Crystal	System	Theory	CBM depth below vacuum [eV]
hafnium zirconium sulfide HfZr₂S₆	freestanding sheet, uniaxially strained in-plane by +0.75%, normal to a shortest lattice vector	HSE06@PBE	4.80